Simulation summary

F-decorated V_O near the interface between amorphous Al₂O₃ and the (-201) face of β-Ga₂O₃, distance from interface 2 into the amorphous Al₂O₃: 1.0 Å
functional: HSE06
remark: one site in one model; shallow levels aren't counted
stable charge across the gap of β-Ga2O3: 1 e